formula	symmetry	functional	E(VB) − E(VB−1) [eV]
Ag4 N2 O2 S1	Pna2$_1$	r2SCAN	0.27
α-cristobalite silicon dioxide	P4$_1$2$_1$2	r2SCAN	0.24
C$_6$H$_8$Cl$_2$N$_4$	C2/c	r2SCAN+rVV10	0.45
Cs3HoNb2O8	P-3m1	r2SCAN	0.00
argyrodite Ag$_8$GeS$_6$	-	r2SCAN	0.00
C7H16AgN3O4	P-1, triclinic	r2SCAN+rVV10	0.00
Fr2CaSnCl6	Fm-3m	r2SCAN+rVV10	1.59
Bi1 Lu1 O8 V2	I-4m2	r2SCAN	0.70
Ca1 Cs1 Cu1 H4	P2$_1$/m	r2SCAN	0.14
scheelite-type yttrium vanadate	-	r2SCAN	0.00
C$_{16}$H$_{15}$N$_2$O$_3$P	P-1	r2SCAN+rVV10	0.00
C$_{16}$H$_{12}$F$_3$NO$_4$	P-1	r2SCAN+rVV10	0.43
Br3 H2 Tl1	C2/c	r2SCAN+rVV10	0.02
LaP$_5$ (lanthanum pentaphosphide)	P2$_1$/m	r2SCAN	0.25
LiCa2AtO6	R-3	r2SCAN	0.05
Ag1 Rb1 Se4	P2$_1$2$_1$2$_1$	r2SCAN+rVV10	0.00
CsHICl	Pm	r2SCAN+rVV10	0.09
As4 F13 Rb1	I-4	r2SCAN	0.10
Ba2 In1 Sb1 Se5	Cmc2$_1$	r2SCAN+rVV10	0.39
Mo2 O8 Sc1 Tl1	P-3m1	r2SCAN	0.11
As2 Ra1 Sr2	P-3m1	r2SCAN+rVV10	0.05
Cs2 Na1 P2 Sc1	Ibam	r2SCAN+rVV10	0.47
O1 P1 Sm1 Zn1	R-3m	r2SCAN	0.00
CaGa2S4	P21/c	r2SCAN	0.00